{"compound": "tetragonal La2IrGa10(0 0 1) surface", "space_group": "I4/mmm", "system": "top layer half a plane of Ga, then Ga", "method": "r2SCAN meta-GGA", "surface energy [J/m²]": 1.2}